When ZnCu<sub>6</sub>Ge in P-6m2 is calculated with PBEsol, the density of states within about 0.2 eV of the Fermi energy is 0.303 states/eV per atom.
We ran PET-OMAD-S (machine-learned potential) on CsCl-type PbLi (remark: without LO-TO splitting) and found that its ω<sub>max</sub>(Γ) is 248 1/cm.
When MgLiRbF<sub>4</sub> in P4/mmm (under 8 GPa pressure) is calculated with PBEsol, the average electron effective mass is 0.57 m0.
We ran PBE+D3 on AlInO<sub>3</sub> in P6<sub>3</sub>/mmc and found that its reciprocal of the direction-averaged inverse hole effective mass is 1.450 m0.
We ran LDA on CaK<sub>2</sub>C<sub>2</sub>O<sub>6</sub> in R-3m ((0001) plane strained biaxially by -3%) (remark: doubtful) and found that its reciprocal of the direction-averaged inverse hole effective mass is 1.849 m0.
We ran PBEsol on AgNbO3 in P4/mbm (+2% biaxial strain in the (001) plane) and found that its strain energy per atom is 9.640 meV atom⁻¹ and its ⟨σ<sub>∥</sub>⟩ (tension positive) is 6.692 GPa.
When a nanosheet of NbInS<sub>3</sub> is calculated with r2SCAN (remark: doubtful), the work function is 4.23 eV.
When PtBaSi<sub>3</sub> in I4mm ([001] axis strained uniaxially by -1.5%) is calculated with PBEsol (remark: without LO-TO splitting), the ω<sub>max</sub>(Γ) is 359 1/cm.
When PtTi<sub>2</sub>Se<sub>2</sub>Te<sub>4</sub> in P3m1 is calculated with LAK, the density of states within about 0.2 eV of the Fermi energy is 0.396 states/eV per atom.
When GaB<sub>5</sub>N<sub>3</sub>As<sub>3</sub> in P3m1 (under 4.5 GPa pressure) is calculated with optB88-vdW, the density of states within about 0.4 eV of the Fermi energy is 0.105 states/eV per atom.
We ran WC on WV in Cmmm and found that its theoretical E<sub>gap</sub> is 0.00 eV.
We ran rev-vdW-DF2 on CaSn2ZnSe4 in P4mm and found that its density of states within about 0.2 eV of the Fermi energy is 0.216 states/eV per atom.